Formula	Symmetry	Case	Method	Remark	Result
irarsite (IrAsS)	P213	-	r2SCAN meta-GGA	signs depend on the cell's orientation	electronic EO coefficient r41^el 0.06 pm/V
clinopyroxene NaScGe2O6	-	CB electrons	r²SCAN+SOC	-	Seebeck coefficient α for a doping density of 1e+18/cm³ at room temperature -402 μV/K; Seebeck coefficient α for a doping density of 1e+19/cm³ at room temperature -212 μV/K; Seebeck coefficient α for a doping density of 1e+20/cm³ at room temperature -68 μV/K
monoclinic MgH4C4O6	C2/c, #15	p-type transport	HSE06+SOC	The holes are so heavy that they may hop rather than move in bands, which the calculation assumes	Seebeck coefficient α for a doping density of 1e+18/cm³ at 600 K 781 μV/K; Seebeck coefficient α for a doping density of 1e+19/cm³ at 600 K 583 μV/K; Seebeck coefficient α for a doping density of 1e+20/cm³ at 600 K 384 μV/K; Seebeck coefficient α for a doping density of 1e+21/cm³ at 600 K 183 μV/K
trigonal Ba3ZrSn2O9	P-3m1, #164	CB electrons	HSE06+SOC	-	Seebeck coefficient α for a doping density of 1e+18/cm³ at 900 K -502 μV/K; Seebeck coefficient α for a doping density of 1e+19/cm³ at 900 K -306 μV/K; Seebeck coefficient α for a doping density of 1e+20/cm³ at 900 K -132 μV/K